Calculated properties

6-coordinate surface site on α-AlF3(01-12), reaction Al(NMe3)* + 3 F* → Al vacancy + AlF3(NMe3)(g) at a top Al atom (originally bonded to 6 F), surface area of 1.92 nm² per cell by r2SCAN+rVV10 (remark: not checked against measurements; a state may be metastable) → desorption energy of the etch product 5.36 eV
fluorinated monoclinic HfO2(-111), with 18.3 F per nm², reaction Hf(C2H5)2* + 2 F* → Hf vacancy + HfF2(C2H5)2(g) at a top Hf atom (originally bonded to 6 F; already out on the surface, 6.3 Å from its lattice site), in a rebuilt form of the surface, 1.31 nm² cell by RPBE//r2SCAN+rVV10 (remark: not checked against measurements; the surface has many rebuilt forms, and lower ones may exist; the surface is metastable, as it has a lower form) → desorption energy of the etch product 0.50 eV